{"compound": "4H-SiC", "space_group": "P63mc", "system": "Pt on Si's site, 4H polytype, hexagonal (h) Si site, charge -1, 3 unpaired electrons, no free-carrier scattering, 1e20 defects/cm³", "method": "HSE06 (partly with r²SCAN force constants) + T-matrix and Boltzmann transport", "remark": "the same calculation in r2SCAN missed its lab check on dopants that give free carriers; leaves out scattering by the defect's spin or reorientation; from a small supercell, whose images affect the defect strongly", "average phonon-defect relaxation rate 1/τ at 2 THz, mass mismatch only [ns⁻¹]": 4.2, "average phonon-defect relaxation rate 1/τ at 3 THz, mass mismatch only [ns⁻¹]": 54, "average phonon-defect relaxation rate 1/τ at 4 THz, mass mismatch only [ns⁻¹]": 750, "average phonon-defect relaxation rate 1/τ at 6 THz, mass mismatch only [ns⁻¹]": 140, "average phonon-defect relaxation rate 1/τ at 8 THz, mass mismatch only [ns⁻¹]": 63, "average phonon-defect relaxation rate 1/τ at 12 THz, mass mismatch only [ns⁻¹]": 69}
{"compound": "beta-Ga2O3", "space_group": "C2/m", "system": "Fe on Ga's site, octahedral Ga site, neutral, 5 unpaired electrons, 1e20 defects/cm³", "method": "r²SCAN + T-matrix and Boltzmann transport", "remark": "this method missed its lab check; leaves out scattering by the defect's spin or reorientation; the change in the bonds probably reaches beyond the atoms calculated; the longest shear waves are probably too slow", "average phonon-defect relaxation rate 1/τ at 1 THz, mass mismatch only [ns⁻¹]": 0.0031}